Computed values

the gas-phase dissociation Ta(NtBu)(NH2)3 → Ta(NtBu)(NH2)2 + NH2; PBE0-D3(BJ)//ωB97X-D3(BJ) (remark: not checked against measurements); bond strength (BDE, 0 K) 4.34 eV
reaction IrO2F(g) → IrO2(g) + F(g); PBE0-D3(BJ)//ωB97X-D3(BJ) (remark: not checked against measurements); bond strength (BDE, 0 K) 4.01 eV